We ran r²SCAN on r²SCAN+rVV10 geometries on a C atom (bonded to 4 Si of the surface) of reacted CF (split into C (on Si) and F (on Si)) on bare CoSi2(111), ending in a Si-Co-Si trilayer (coverage 0.91 per nm²) (remark: other products may be lower) and found that its ground-state q_Bader(C) is -2.53 e, its Q_Bader of C (final state, incl. core-hole charge) is -2.29 e and its Bader electrons gained by the adsorbate upon core-hole creation (overestimates the charge transfer) is 0.75.

We ran r²SCAN on P_Si–V_C in 4H-carborundum (P63mc) (4H polytype, charge +1, on the C site with 4 Si at 1.88 to 1.90 Å and the Si site with 4 C at 1.89 to 1.90 Å, atom: C with 1 P at 1.86 Å and 3 Si at 1.88 to 1.90 Å, 1.9 Å from the defect) (remark: the vacancy's electrons may be shared out unevenly) and found that its C Bader charge q (ground state) is -2.46 e and its defect-induced change in the Bader charge on carbon is 0.27 e.

When a C atom (bonded to O and Co, and to Cu of the surface; one of 2 alike) of intact adsorbed CoCp(CO)2 on bare Cu(111) (coverage 1.14 per nm²) is calculated with r²SCAN on r²SCAN+rVV10 geometries, the ground-state q_Bader(C) is 0.83 e, the Q_Bader of C (final state, incl. core-hole charge) is 0.15 e and the Bader electrons gained by the adsorbate upon core-hole creation (overestimates the charge transfer) is 1.05.

When a C atom (bonded to 2 H and 2 C; one of 2 alike) of intact adsorbed trimethyl(pyrrolidino)silane on dried amorphous SiO2, with strained, exposed Si and 1.4 free OH per nm² (coverage 0.69 per nm²) is calculated with r²SCAN on r²SCAN+rVV10 geometries (remark: one small patch, and a learned potential made the glass; the surface is metastable, as it has a lower form), the ground-state q_Bader(C) is 0.03 e, the Q_Bader of C (final state, incl. core-hole charge) is -1.08 e, the Bader electrons gained by the adsorbate upon core-hole creation (overestimates the charge transfer) is 0.07 and the range of initial-state C 1s core-level shifts among like atoms (max − min) is 0.27 eV.